Calculated properties

trigonal In4Al2N3As3 (P3m1) by rSCAN (remark: doubtful: it includes the strain energy of another functional's geometry) => formation energy per atom -0.1 eV/atom
monoclinic HfTa2Te6 (C2/m), pressure: 1 GPa by rev-vdW-DF2 => mean density of states in a window of roughly ±0.2 eV centred on EF 0.562 states/eV per atom
rhombohedral Sn3Te4 (R-3m), ε_biax = +0.75% in the (0001) plane by rVV10 => theoretical bandgap energy 0.0 eV
Cr5Al (C2/m) by PET-OMat-S (machine-learned potential) (remark: without LO-TO splitting) => highest Γ-point phonon frequency 396 1/cm
hexagonal ordered TiP0.5Sb0.5 (P63/mmc), under uniaxial strain of -2% in the [11-20] direction by LAK => volume 18 Å^3/atom
trigonal Ba3La6CoIr2 (P-31m) by DFT-PBEsol => bulk modulus B0 23 GPa
monoclinic CH5NS2 (Pc), pressure: 4 GPa by DD-RSH-CAM => theoretical bandgap energy 3.3 eV
TiIr2 (Pnma) by DFT-r2SCAN => volumetric mass density 16.46 g cm⁻³, mean nearest-neighbour distance 2.673 Å, a-axis lattice constant 5.421 Å, length of lattice vector b 3.886 Å, unit cell dimension c 8.279 Å, shortest interatomic distance involving Ir 2.672 Å
orthorhombic GaBiS4 (Cmmm) by DFT-PBEsol => mean density of states in a window of roughly ±0.2 eV centred on EF 0.635 states/eV per atom
rhombohedral Ta3In2Te6 (R32) by DFT-PBEsol => formation energy per atom -0.3 eV/atom
TiNbAlC (P-6m2) by WC (remark: doubtful: it includes the strain energy of another functional's geometry) => energy difference ΔE with respect to the P-3m1 arrangement having 0% dissimilar-atom pairs 3.121 meV atom⁻¹
trigonal Cu2Ag7 (P-31m), pressure: 3 GPa by AM05 => mean density of states in a window of roughly ±0.2 eV centred on EF 0.234 states/eV per atom
Ga2S2Te (R-3m), -3% biaxial strain in the (0001) plane by r2SCAN+D4 => mean density of states in a window of roughly ±0.2 eV centred on EF 0.224 states/eV per atom
hexagonal CsY2TlS4 (P-6m2) by PET-MAD-S 1.6 (machine-learned potential) => bulk modulus B0 45 GPa
monoclinic GeIBr (C2/m) by r2SCAN+rVV10 => me* 0.34 m₀
monoclinic HfMnSe4 (C2/m) by rVV10 => magnetic moment per atom 0.5 μ_B/atom